Calculations on Si2GeO6 (C2) ((001) plane strained biaxially by +2.4%) with SevenNet-0 (machine-learned potential) yield a strain energy of 3.364 meV atom⁻¹ and an average in-plane normal stress (+ tensile, − compressive) of 1.599 GPa.
With EAM (force field), we obtain for MoWTiTa (Pmmn) (-3% uniaxial strain parallel to [100]) a strain energy of 9.813 meV atom⁻¹ and an axial stress under uniaxial loading (tensile positive) of -6.189 GPa.
Calculations on CoMnTa6C8 (C2/m) (+2% (100) biaxial strain, out-of-plane dimension fixed) with MACE-MPA-0 (machine-learned potential) yield a strain energy of 19.26 meV atom⁻¹ and an average in-plane normal stress (+ tensile, − compressive) of 13.98 GPa.
With PET-OMAD-S (machine-learned potential), we obtain for Sc3Y2N5 (C2/m) (+1.5% uniaxial strain parallel to [100]) a strain energy of 2.789 meV atom⁻¹ and an axial stress under uniaxial loading (tensile positive) of 4.816 GPa.
With MACE-MPA-0 (machine-learned potential), we obtain for Al2CoIr (Fm-3m) (+2% uniaxial strain parallel to [111]) a strain energy of 4.830 meV atom⁻¹ and an axial stress under uniaxial loading (tensile positive) of 5.868 GPa.
Calculations on Al3GaN4 (P3m1) (uniaxial [0001] strain of +1.6%, laterally clamped) with DFT (PBEsol) yield a strain energy of 3.065 meV atom⁻¹ and an axial stress under uniaxial loading (tensile positive) of 5.886 GPa.
With PET-OMat-S (machine-learned potential), we obtain for Pt2Cu3La (P6/mmm) (uniaxial [1-100] strain of +1.6%, laterally clamped) a strain energy of 2.388 meV atom⁻¹ and an axial stress under uniaxial loading (tensile positive) of 2.714 GPa.
With PET-OMat-S (machine-learned potential), we obtain for a free-standing 2D crystal of In2SeS (strained +2.4% along both in-plane axes) a strain energy of 8.023 meV atom⁻¹ and an average in-plane stress (tensile positive) of 1.470 N/m.